1. LiNb2O8Ta in Cm: r2SCAN+D3(BJ)-ATM average high-frequency dielectric constant 4.417, directionally averaged long-wavelength refractive index 2.102
2. FeRu3 in C2/m: PBEsol+SOC (remark: not the ground state) D(E) averaged from about 0.2 eV below to about 0.2 eV above E_F 1.244 states/eV per atom, maximum spin magnetic moment on a single atom 2.126 μB, largest absolute orbital contribution to an atom's magnetic moment 0.073 μB
3. Al4As3P in Pmm2, -4.5% uniaxial strain along [001]: SOGGA11-X calculated smallest valence-to-conduction band gap at the same k-point 3.470 eV
4. Mg3S3Se2Zn2 in Cm: r2SCAN+D4 mixing enthalpy with respect to Cm Zn5S3Se2 and Cm Mg5S3Se2 21.43 meV/atom
5. AuAg4 in I4/m, at 2.5 GPa: PBEsol (remark: without LO-TO splitting) top zone-centre optical mode 167 cm^-1
6. Al2NP in Cm, -3% uniaxial strain along [100], other dimensions held: PBEsol total energy per atom referenced to zero strain 10.48 meV/atom, applied uniaxial stress (σ > 0 for tension) -7.661 GPa
7. B2Co3Fe in Fmm2: PBEsol incompressibility 274 GPa
8. S4Se2Ti3 in C2/m: MACE-MPA-0 (machine-learned potential) (remark: doubtful: it includes the strain energy of another functional's geometry) mixing enthalpy with respect to P-3m1 TiSe2 and P-3m1 TiS2 -16.17 meV/atom
9. Ba2CdO6Se in Fm-3m: r2SCAN (remark: doubtful) hole effective mass m_h* harmonically averaged over directions 1.490 m_0
10. Al3BN2P2 in P-4m2: MS2 heat of formation -0.86 eV/atom
11. AlN2Sc in P3m1, +2% biaxial strain in the (11-20) plane: PBEsol total energy per atom referenced to zero strain 7.188 meV/atom, average in-plane stress (tensile positive) 4.939 GPa
12. AgAu3 in Pmm2: HSE06 calculated E_g 0.00 eV
13. As2HfRu2Zr in P-4m2: r2SCAN D(E) averaged from about 0.2 eV below to about 0.2 eV above E_F 1.112 states/eV per atom
14. CdGeSe4SnZn in Pm: r2SCAN (remark: without LO-TO splitting) top zone-centre optical mode 237 cm^-1
15. Cu2MgSSe3Si in Cm: PBEsol (remark: without LO-TO splitting) top zone-centre optical mode 457 cm^-1
16. Al9Ta2Ti in Fmmm: PBEsol average volume per atom 15.6 Å³ per atom
17. CdCsP in P63/mmc: PBEsol+D3(BJ) Debye temperature Θ_D from the average sound velocity 224.0 K
18. AlN6Sc5 in Cmmm: PBEsol (remark: without LO-TO splitting) top zone-centre optical mode 628 cm^-1
19. MnO6Pd2Pt in Cmmm, +0.75% biaxial strain in the (001) plane: TASK D(E) averaged from about 0.2 eV below to about 0.2 eV above E_F 0.336 states/eV per atom, spin polarisation near the Fermi level -7.06 %, maximum spin magnetic moment on a single atom 4.421 μB
20. KLiO in F-43m: SOGGA (remark: doubtful) hole effective mass m_h* harmonically averaged over directions 4.005 m_0
21. SnPbS4 in I422: PET-OMAD-S (machine-learned potential) mixing enthalpy with respect to I4/mcm PbS2 and I4/mcm SnS2 0.630 meV/atom
22. HfSn2Te6 in C2/m: HSE03+SOC D(E) averaged from about 0.2 eV below to about 0.2 eV above E_F 0.510 states/eV per atom
23. AlTe in C2/m: rVV10 heat of formation -0.38 eV/atom
24. AlSCl in P21/m: rVV10 lowest q = 0 optical phonon frequency ν_opt (minus sign if imaginary) 80.23 cm^-1
25. Be3CdTe4 in P-43m: GFN1-xTB (tight binding) lowest q = 0 optical phonon frequency ν_opt (minus sign if imaginary) 74.47 cm^-1
26. BaGa3Rh2 in P6/mmm: PBEsol calculated E_g 0.00 eV
27. AlIrPtTa in R3m: HISS (remark: doubtful: it relaxed to a cell whose proportions differ from the given one's by over 8%) average volume per atom 15.5 Å³ per atom
28. Cu2HgS4Si in I-42m, on the lattice of Cu2HgGeS4: HSE06 calculated smallest valence-to-conduction band gap at the same k-point 1.518 eV
29. AsNa3Se4 in I-43m: LDA average volume per atom 22.9 Å³ per atom
30. 10H-ZnS in P63mc, -1.5% biaxial strain in the (11-20) plane: Stillinger-Weber (force field) total energy per atom referenced to zero strain 2.922 meV/atom, average in-plane stress (tensile positive) -1.698 GPa
31. CuPRu in F-43m: PET-OMAD-S (machine-learned potential) incompressibility 201 GPa
32. PtS in P42/m: r2SCAN lowest q = 0 optical phonon frequency ν_opt (minus sign if imaginary) 78.96 cm^-1